Calculated properties

1. wurtzite-type GaN with calcium substituted on 16.7% and tantalum on 8.33% of the cation sites, zero external stress, random alloy modelled by one Ga36Ca8Ta4N48 SQS, no domain walls: r²SCAN+rVV10 (remark: this method missed its lab check) piezoelectric strain coefficient d33 6.8 pm/V, piezoelectric strain coefficient d31 -3.0 pm/V, piezoelectric strain coefficient d15 -4.9 pm/V, substrate-clamped piezoelectric response d33,f along c 4.19 pm/V
2. Al(N(CH3)2)2Cp adsorbed on Al/Ir-terminated IrAl(110): r²SCAN+rVV10//rev-vdW-DF2 (remark: the same calculation in rev-vdW-DF2 missed its lab check) energy of formation from gaseous Al(N(CH3)2)2Cp -4.21 eV, ΔE_form (ref. Al(s), CH4(g), NH3(g), H2(g)) 6.24 eV
3. a-In–Ga–Zn–O with cation ratio In:Ga:Zn = 5:1:3, In atom (neighbours O at 2.04, 2.11, 2.22 and 2.23 Å; H at 1.84 Å; nearest metal In at 3.14 Å; 1.84 Å from the defect) at an O vacancy holding one H (charge -1; as H on metal; the missing O was bonded to 2 In, 1 Ga and 1 Zn; nearest metals In at 1.8 Å, In at 1.9 Å, In at 2.7 Å, In at 3.3 Å and Ga at 3.6 Å): LAK on r²SCAN geometries (remark: such values missed their lab check, which had only other elements; a learned potential made the glass; it may ionize in a larger cell; metals trap two of the electrons, and in HSE06 such forms are almost never as stable as charge +1) C_Q(¹¹⁵In) 273 MHz, electric field gradient asymmetry parameter 0.57
4. HfCl4 adsorbed on β-Si3N4(0001) with 6.0 F and 6.0 NH per nm², coverage 0.67 per nm², intact: RPA+rSE@PBEsol//r²SCAN+rVV10 (remark: not checked against measurements) electronic adsorption energy ΔE_ads, exothermic negative -0.65 eV